Simulation summary

compound & case & theory & remark & binding energy per atom relative to isolated adatoms (positive = bound) [eV] & ΔE for detaching one adatom to infinite separation on the surface [eV] \\
\hline
a 3-atom Mg cluster on bare TiN(111), ending in Ti & lowest form found, unreacted with the surface & RPBE & the same calculation in r2SCAN+rVV10 missed its lab check; the program warned about an electronic state; the slab's magnetism may be an artefact & 0.06 & 0.14 \\